Formula, Space group, Method, E_hull [meV atom⁻¹], Cohesion energy [eV/atom], Density ρ [g/cm^3]
C7H13CoN12, P-1, r2SCAN+rVV10, 262, 4.41, 1.77